{"compound": "atomic O adsorbed on the clean TiN(100) surface", "system": "surface coverage 0.86 /nm²", "method": "vdW-DF2", "remark": "a bond of the surface opens", "shortest bond from adsorbate O to surface Ti [Å]": 1.67}